Calculated properties

- (11-20) face of alpha-AlF3, reaction Al* + 3 F* + 3 CH4(g) → Al vacancy + Al(CH3)3(g) + 3 HF(g) at a top Al atom (originally bonded to 5 F), surface area of 1.39 nm² per cell: HSE06-D3(BJ)//r2SCAN+rVV10 (remark: r2SCAN+rVV10 missed its lab check on which materials etch) overall reaction energy, normalized per atom removed 9.48 eV
- a-SiO2 (4.1 OH/nm²), tetrakis(dimethylamido)hafnium adsorbed on a full inhibitor layer of 1,3-diisopropylimidazol-2-ylidene (bound by IiPr + H* → C9H17N2*; 0.7 per nm²), A = 1.45 nm² per cell: transition-state theory on r2SCAN+rVV10 (remark: not checked against measurements; one patch of a glass that a learned potential made; the slab has a lower form; with estimated vibrations) Arrhenius activation energy Ea,des for desorption of the intact molecule, T = 250 °C 1.40 eV, log10 of the prefactor of molecular desorption in s⁻¹ at 250 °C 22.3, decadic logarithm of the molecular desorption rate constant in s⁻¹ at 150 °C 5.6, decadic logarithm of the molecular desorption rate constant in s⁻¹ at 250 °C 8.8, decadic logarithm of the molecular desorption rate constant in s⁻¹ at 350 °C 11.0
- cubic In2O3, nitrogen atom occupying an oxygen lattice site (NO), charge 0, spin 1/2, about C1 symmetry, nucleus: O with 4 In at 2.11 to 2.27 Å, 2.88 Å from the atom with the most spin: DD-PBE0 on HSE06 geometries (remark: the sign means little, as η is near 1) ¹⁷O quadrupole coupling constant -2.30 MHz
- La-substituted rutile TiO2 (16-f.u. supercell, 2 La_Ti, 1 oxygen vacancy), most stable of the configurations tested, unstressed P1 structure, axes as in ideal rutile with a ≤ b: PBEsol on r2SCAN+rVV10 geometries (remark: not checked against measurements; the rutile cell is partly reconstructed; the rutile cell can't hold a distortion that may lower it) mean Z*aa(O) -2.73 e, average Born effective charge of O along the b axis -2.76 e, mean Born effective charge Z*cc of O -3.20 e
- solid Sn(iPr-amd)2, 8-formula-unit primitive cell of the Pbca molecular solid: rev-vdW-DF2 (remark: this method missed its lab check on differences between like compounds; this functional's sublimation energies depend on the pseudopotentials) electronic sublimation energy (no vibrational corrections) 128.2 kJ mol⁻¹, Δ_subH at 298 K 124.1 kJ mol⁻¹, E(unrelaxed isolated molecule) − E(crystal per molecule) 133.4 kJ mol⁻¹, ΔE_intra (crystal conformation → relaxed gas-phase conformation) -5.2 kJ mol⁻¹
- monoclinic ZrO2 (No. 14), gallium atom occupying a zirconium lattice site (GaZr), q = -1: DFT (r2SCAN) ⟨q_Bader⟩ over 2 Zr atoms at 3.4 Å from the defect centre 2.66 e, ⟨q_Bader⟩ over 3 Zr atoms at 3.5 Å from the defect centre 2.67 e, Bader charge on a single O atom at 3.6 Å from the defect centre -1.30 e, Bader charge on a single O atom at 3.7 Å from the defect centre -1.30 e, Bader charge on a single Zr atom at 3.7 Å from the defect centre 2.66 e
- a-InGaZnO (In:Ga:Zn = 2:1:1), Zn atom (bonded to 4 O at 1.89 to 2.25 Å), non-defective cell, melt-quench realization 7: LAK on r2SCAN geometries (remark: such values missed their lab check; a learned potential made the glass) zinc-67 quadrupolar coupling C_Q -34.5 MHz
- gas-phase reaction Ru(C2H5)Cp(CO) + HOSiH2OSiH2OH → RuH(OSiH2OSiH2OH)(C2H5)Cp(CO), second reactant: a molecular model of a pair of neighbouring silanols; surface modeled: silica: ωB97M-V//ωB97X-D3(BJ) (remark: not checked against measurements; a species has a lower, rearranged form) 298 K reaction enthalpy 22.5 kJ mol⁻¹, reaction Gibbs energy ΔrG at 100 °C and 1 bar 102.2 kJ mol⁻¹, reaction Gibbs energy ΔrG at 200 °C and 1 bar 124.0 kJ mol⁻¹, reaction Gibbs energy ΔrG at 300 °C and 1 bar 145.8 kJ mol⁻¹, reaction Gibbs energy ΔrG at 400 °C and 1 bar 167.6 kJ mol⁻¹
- cubic Ir (No. 225), vacancy-mediated silicon diffusion, substituting for Ir, as a complex with a vacant Ir site: RPBE on r2SCAN geometries (remark: not checked against measurements) Em (3D) 1.56 eV, maximum saddle-point energy of the dopant-moving jumps, with the lowest dopant–vacancy pair as zero 0.09 eV, impurity–vacancy binding energy (positive if attractive) 0.14 eV
- the aqueous equilibrium [CuO(H2O)4]⁺ ⇌ [Cu(OH)3(H2O)] + H2O + H⁺: ωB97M-V/SMD//B3LYP-D4 with no outer waters and a literature proton hydration energy (remark: this method missed its lab check; the method's mean absolute error on like measurements is 4.1 log units) pK_a at 25 °C 2.2, standard Gibbs energy of reaction (ΔrG°) at 25 °C 12.6 kJ mol⁻¹
- Zn-doped (11-21)[1-100] symmetric tilt GB in hcp Ru, substituting for Ru on the boundary plane, one solute atom per 0.84 nm²: DFT (r2SCAN) (remark: this method missed its lab check) dopant or impurity segregation energy, bulk Ru substitutional site as zero (negative if trapped) -0.54 eV
- cubic GaP (No. 216), APB on (110), offset in-plane from the ideal structure, free-electron density ne = 10×10²⁰/cm³: DFT (r2SCAN) (remark: not checked against measurements) fault energy per unit area 546 mJ/m²
- monoclinic (P21/c) ZrO2 with Ag on 6.25% of the cation sites and compensating vacancies on 4.69% of the O sites, stress-free, one quasi-random Zr30Ag2O61 cell: DFT-LDA (remark: not checked against measurements) minimum pseudocubic lattice parameter 5.096 Å, length of the middle pseudocubic axis 5.167 Å, max(apc, bpc, cpc) 5.265 Å
- a-InGaZnO (In:Ga:Zn = 2:1:3), Zn atom (bonded to 5 O; 3.42 Å from the defect) at an O vacancy holding one H (charge -1; as H on metal; the missing O was bonded to 1 In, 1 Ga and 2 Zn; nearest metals In at 1.9 Å, Ga at 1.9 Å, Zn at 2.4 Å, Zn at 2.4 Å and Zn at 3.4 Å): DFT (r2SCAN) (remark: such values missed their lab check; a learned potential made the glass; it may ionize in a larger cell; metals trap two of the electrons, and in HSE06 such forms are almost never as stable as charge +1) zinc-67 quadrupolar coupling C_Q -22.6 MHz, asymmetry parameter of the nuclear quadrupole interaction 0.60
- reaction Pt(cyclo[CCHCHCHCH])* → Pt* + cyclo[CCHCHCHCH]* on Si-terminated PtSi(011) (axes b < a < c): optB88-vdW//rev-vdW-DF2 (remark: this method puts whole depositions too far uphill) energy of reaction with all species adsorbed separately 0.48 eV
- Mo(100): DFT (PBEsol) WF 4.1 eV